DFT results

Calculations on an O vacancy in amorphous In-Ga-Zn oxide (In:Ga:Zn = 2:1:1) (171-atom sample no. 5) with HSE06 (relaxed in HSE06) + transition-state theory with r2SCAN prefactors (remark: a learned potential made the glass; not checked against measurements) yield a log10 of the defect diffusivity in cm²/s, charge +2, 100 °C of -21.4, a log10 of the defect diffusivity in cm²/s, charge +2, 200 °C of -17.2, a log10 of the defect diffusivity in cm²/s, charge +2, 300 °C of -14.5 and a log10 of the defect diffusivity in cm²/s, charge +2, 400 °C of -12.7.

Calculations on hydrogen interstitial defect in a-In-Ga-O, In/Ga = 1/1 (independent structural model 6 with 180 atoms) with HISS + transition-state theory with r2SCAN prefactors (remark: a learned potential made the glass; the activation energy is too high, to judge by measurements) yield a log10 of the defect diffusivity in cm²/s, charge +1, 100 °C of -21.6, a log10 of the defect diffusivity in cm²/s, charge +1, 200 °C of -17.3, a log10 of the defect diffusivity in cm²/s, charge +1, 300 °C of -14.6 and a log10 of the defect diffusivity in cm²/s, charge +1, 400 °C of -12.6.

Calculations on V_O in amorphous Ga-Zn-O (Ga:Zn = 1:2 at. ratio) (independent structural model 6 with 156 atoms) with DD-PBE0 + transition-state theory with r2SCAN prefactors (remark: a learned potential made the glass; not checked against measurements) yield a log10 of the defect diffusivity in cm²/s, charge +2, 100 °C of -16.3, a log10 of the defect diffusivity in cm²/s, charge +2, 200 °C of -13.1, a log10 of the defect diffusivity in cm²/s, charge +2, 300 °C of -11.1 and a log10 of the defect diffusivity in cm²/s, charge +2, 400 °C of -9.8.

Calculations on an O vacancy in amorphous InGaZnO4 (cooled at 3 K/ps) (168-atom sample no. 6) with HSE06 + transition-state theory with r2SCAN prefactors (remark: a learned potential made the glass; not checked against measurements) yield a trap-limited defect diffusivity at 100 °C as log10(D in cm²/s), E_F at the CBM, trapping in charge state 0 of -20.8, a trap-limited defect diffusivity at 200 °C as log10(D in cm²/s), E_F at the CBM, trapping in charge state 0 of -16.7, a trap-limited defect diffusivity at 300 °C as log10(D in cm²/s), E_F at the CBM, trapping in charge state 0 of -14.0 and a trap-limited defect diffusivity at 400 °C as log10(D in cm²/s), E_F at the CBM, trapping in charge state 0 of -12.2.

Calculations on an O vacancy in amorphous In-Ga-Zn oxide (In:Ga:Zn = 1:4:1) (174-atom sample no. 8) with HISS + transition-state theory with r2SCAN prefactors (remark: a learned potential made the glass; not checked against measurements) yield a log10 of the defect diffusivity in cm²/s, charge +2, 100 °C of -23.1, a log10 of the defect diffusivity in cm²/s, charge +2, 200 °C of -18.4, a log10 of the defect diffusivity in cm²/s, charge +2, 300 °C of -15.3 and a log10 of the defect diffusivity in cm²/s, charge +2, 400 °C of -13.2.

With HSE06 (relaxed in HSE06) + transition-state theory with r2SCAN prefactors, we obtain for vacant O site in amorphous In–Ga–Zn oxide (In:Ga:Zn = 2:1:3) (independent structural model 1 with 162 atoms) (remark: a learned potential made the glass; not checked against measurements; corrected for the glass's own relaxation) a log10 of the defect diffusivity in cm²/s, charge +2, 100 °C of -25.7, a log10 of the defect diffusivity in cm²/s, charge +2, 200 °C of -20.6, a log10 of the defect diffusivity in cm²/s, charge +2, 300 °C of -17.3 and a log10 of the defect diffusivity in cm²/s, charge +2, 400 °C of -15.0.

With HSE06 + transition-state theory with r2SCAN prefactors, we obtain for V_O in amorphous Ga-Zn-O (Ga:Zn = 1:1 at. ratio) (independent structural model 8 with 162 atoms) (remark: a learned potential made the glass; not checked against measurements) a log10 of the defect diffusivity in cm²/s, charge +2, 100 °C of -30.3, a log10 of the defect diffusivity in cm²/s, charge +2, 200 °C of -23.8, a log10 of the defect diffusivity in cm²/s, charge +2, 300 °C of -19.6 and a log10 of the defect diffusivity in cm²/s, charge +2, 400 °C of -16.7.

With HISS + transition-state theory with r2SCAN prefactors, we obtain for hydrogen interstitial defect in a-In-Ga-O, In/Ga = 1/2 (independent structural model 1 with 180 atoms) (remark: a learned potential made the glass; the activation energy is too high, to judge by measurements) a trap-limited defect diffusivity at 100 °C as log10(D in cm²/s), E_F at the CBM, trapping in charge state -1 of -22.8, a trap-limited defect diffusivity at 200 °C as log10(D in cm²/s), E_F at the CBM, trapping in charge state -1 of -18.2, a trap-limited defect diffusivity at 300 °C as log10(D in cm²/s), E_F at the CBM, trapping in charge state -1 of -15.2 and a trap-limited defect diffusivity at 400 °C as log10(D in cm²/s), E_F at the CBM, trapping in charge state -1 of -13.1.

With HISS + transition-state theory with r2SCAN prefactors, we obtain for V_O in amorphous In-Zn-O (In:Zn = 1:3 at. ratio) (independent structural model 5 with 153 atoms) (remark: a learned potential made the glass; not checked against measurements) a trap-limited defect diffusivity at 100 °C as log10(D in cm²/s), E_F at the CBM, trapping in charge state 0 of -25.6, a trap-limited defect diffusivity at 200 °C as log10(D in cm²/s), E_F at the CBM, trapping in charge state 0 of -19.8, a trap-limited defect diffusivity at 300 °C as log10(D in cm²/s), E_F at the CBM, trapping in charge state 0 of -16.0 and a trap-limited defect diffusivity at 400 °C as log10(D in cm²/s), E_F at the CBM, trapping in charge state 0 of -13.3.

Calculations on interstitial H in amorphous In-Ga-Zn oxide (In:Ga:Zn = 5:1:3) (168-atom sample no. 6) with HISS + transition-state theory with r2SCAN prefactors (remark: a learned potential made the glass; the activation energy is too high, to judge by measurements) yield a log10 of the defect diffusivity in cm²/s, charge +1, 100 °C of -21.1, a log10 of the defect diffusivity in cm²/s, charge +1, 200 °C of -16.5, a log10 of the defect diffusivity in cm²/s, charge +1, 300 °C of -13.5 and a log10 of the defect diffusivity in cm²/s, charge +1, 400 °C of -11.5.

Calculations on interstitial hydrogen in amorphous indium gallium zinc oxide (In:Ga:Zn = 3:1:1) (independent structural model 6 with 168 atoms) with DD-PBE0 + transition-state theory with r2SCAN prefactors (remark: a learned potential made the glass; the activation energy is too high, to judge by measurements) yield a log10 of the defect diffusivity in cm²/s, charge +1, 100 °C of -21.0, a log10 of the defect diffusivity in cm²/s, charge +1, 200 °C of -16.9, a log10 of the defect diffusivity in cm²/s, charge +1, 300 °C of -14.3 and a log10 of the defect diffusivity in cm²/s, charge +1, 400 °C of -12.5.

With DD-PBE0 + transition-state theory with r2SCAN prefactors, we obtain for interstitial hydrogen in amorphous indium gallium zinc oxide (In:Ga:Zn = 1:3:6) (independent structural model 2 with 154 atoms) (remark: a learned potential made the glass; the activation energy is too high, to judge by measurements) a log10 of the defect diffusivity in cm²/s, charge +1, 100 °C of -18.1, a log10 of the defect diffusivity in cm²/s, charge +1, 200 °C of -14.4, a log10 of the defect diffusivity in cm²/s, charge +1, 300 °C of -12.0 and a log10 of the defect diffusivity in cm²/s, charge +1, 400 °C of -10.3.

Calculations on vacant O site in amorphous In–Ga–Zn oxide (In:Ga:Zn = 3:1:2) (mean over samples) with DD-PBE0 + transition-state theory with r2SCAN prefactors (remark: a learned potential made the glass; not checked against measurements) yield a trap-limited defect diffusivity at 100 °C as log10(D in cm²/s), E_F at the CBM, trapping in charge state 0 of -21.3, a trap-limited defect diffusivity at 200 °C as log10(D in cm²/s), E_F at the CBM, trapping in charge state 0 of -17.0, a trap-limited defect diffusivity at 300 °C as log10(D in cm²/s), E_F at the CBM, trapping in charge state 0 of -14.3 and a trap-limited defect diffusivity at 400 °C as log10(D in cm²/s), E_F at the CBM, trapping in charge state 0 of -12.3.

Calculations on an O vacancy in amorphous In-Ga oxide (In:Ga = 1:5) (180-atom sample no. 5) with HISS + transition-state theory with r2SCAN prefactors (remark: a learned potential made the glass; not checked against measurements) yield a log10 of the defect diffusivity in cm²/s, charge +2, 100 °C of -23.4, a log10 of the defect diffusivity in cm²/s, charge +2, 200 °C of -18.5, a log10 of the defect diffusivity in cm²/s, charge +2, 300 °C of -15.4 and a log10 of the defect diffusivity in cm²/s, charge +2, 400 °C of -13.3.

With HISS + transition-state theory with r2SCAN prefactors, we obtain for interstitial hydrogen in amorphous indium gallium zinc oxide (In:Ga:Zn = 2:3:1) (independent structural model 1 with 174 atoms) (remark: a learned potential made the glass; the activation energy is too high, to judge by measurements) a log10 of the defect diffusivity in cm²/s, charge +1, 100 °C of -18.8, a log10 of the defect diffusivity in cm²/s, charge +1, 200 °C of -14.9, a log10 of the defect diffusivity in cm²/s, charge +1, 300 °C of -12.4 and a log10 of the defect diffusivity in cm²/s, charge +1, 400 °C of -10.7.

Calculations on hydrogen interstitial defect in a-In-Zn-O, In/Zn = 1/1 (independent structural model 3 with 162 atoms) with DD-PBE0 + transition-state theory with r2SCAN prefactors (remark: a learned potential made the glass; the activation energy is too high, to judge by measurements) yield a log10 of the defect diffusivity in cm²/s, charge +1, 100 °C of -15.4, a log10 of the defect diffusivity in cm²/s, charge +1, 200 °C of -12.4, a log10 of the defect diffusivity in cm²/s, charge +1, 300 °C of -10.5 and a log10 of the defect diffusivity in cm²/s, charge +1, 400 °C of -9.1.